Computed values

| Compound | Symmetry | Case | Functional | Remark | Result |
|---|---|---|---|---|---|
| rutile SnO2 | P42/mnm | Au on Sn's site, charge -1, spin 1, about D2h symmetry, nucleus: O with 3 Sn at 2.04 to 2.08 Å, 4.7 Å from the atom with the most spin, mean of 2 alike | r2SCAN on HSE06 geometries | the ground state is unsure | oxygen-17 quadrupole coupling constant (QCC) 6.25 MHz; atomic spin population (Voronoi partitioning) 0.015 electrons |
| Si$_2$CN$_4$ | Aea2, #41 | Ba substituting for C (BaC) | DD-RSH-CAM | this charge state isn't settled | nearest-neighbour Ba–N distance, charge state +4 2.79 angstrom; distance of the Ba atom from the lattice site, charge +4 2.11 angstrom; nearest-neighbour Ba–N distance, charge state +3 2.71 angstrom; distance of the Ba atom from the lattice site, charge +3 2.12 angstrom; nearest-neighbour Ba–N distance, charge state +2 2.70 angstrom; distance of the Ba atom from the lattice site, charge +2 2.30 angstrom |
| wurtzite GaN | P63mc | Ca on Ga's site next to In on Ga's site, charge +1, spin 1, about Cs symmetry, nucleus: Ga with 4 N at 1.93 to 1.96 Å, 1.96 Å from the atom with the most spin, mean of 2 alike | PBEsol on HSE06 geometries | - | C$_Q$(⁶⁹Ga) 13.4 MHz; atomic spin population (Voronoi partitioning) -0.002 electrons |
| CH$_3$C(C)CH$_3$* → CH$_3$C(C)CH$_2$* + H* on Al/Ru-terminated RuAl(110) | - | - | rev-vdW-DF2 | - | r(C···H) of the scissile bond in the transition structure 1.34 angstrom; ν‡ (magnitude of the imaginary frequency, fixed slab) 460 cm⁻¹; net adsorbate charge at the transition state from Bader analysis -0.77 e; ΔE$_{ZPE}$‡ for the forward reaction -0.12 eV |
| baddeleyite-type HfO$_2$ | - | Cd substituting for Hf (CdHf), charge -1, spin 1/2, about C1 symmetry, nucleus: O with 3 Hf at 2.13 to 2.20 Å and 1 Cd at 2.35 Å, 2.67 Å from the atom with the most spin | HSE | this charge is never the stable one | Fermi contact hyperfine coupling a$_{iso}$ of ¹⁷O -4.53 MHz; anisotropic ¹⁷O hyperfine coupling constant b (A∥ = a + 2b) -5.42 MHz; oxygen-17 quadrupole coupling constant (QCC) -0.75 MHz; η$_{EFG}$ 0.67; atomic spin population (Voronoi partitioning) 0.029 electrons; spin-up minus spin-down s occupation in the atom's PAW sphere 0.001 electrons |
| amorphous SiO$_2$ with 4.1 × 10¹⁴ F atoms/cm² | - | etch step (*O)2SiF2 + FNO(g) → (*O)SiF3 + *ONO (FNO breaking the Si-O back bond; once the site has reacted with 1 HF), 1.45 nm² slab cell, reaction at the Si with starting bonds of 1.56 and 1.57 Å to F and 1.60 and 1.60 Å to O, of which the 1.60 Å one is cleaved | rev-vdW-DF2//r2SCAN+rVV10 | not checked against measurements; one patch of a glass that a learned potential made; one site of one small amorphous model; the surface is metastable, as it has a lower form | energy of adsorption before reaction (negative = favourable) -0.32 eV; relative energy of the product (separated reactants = 0) -0.22 eV; product energy relative to the separated reactants at the best site found -0.39 eV |
| adsorbate-free InAs(001)-β2(2×4) | - | reaction Ga(CH3)3(g) → Ga(CH3)2* + CH3* (dissociative adsorption; Ga(CH3)2 goes to the As atom and CH3 to the In atom) at a threefold atom at the trench's edge and the dimer atom that it bears (bare In and bare As), 2.96 nm² supercell | rev-vdW-DF2//r2SCAN+rVV10 | r2SCAN+rVV10 missed its lab check on barriers | barrier height referenced to the adsorbed state 0.03 eV; transition-state energy relative to the separated reactants -0.53 eV; reverse activation barrier E$_a$(rev) 0.39 eV; overall activation energy, largest rise from any state to a later one 0.03 eV |
| added K atom in a-SnO$_2$ | - | charge state q = +1, electron chemical potential at midgap, average over the cells' most stable sites | r²SCAN | not checked against measurements; a learned potential made the glass | dissolution energy relative to bulk K -2.97 eV; E$_{sol}$ (ref. free K atom) -3.82 eV |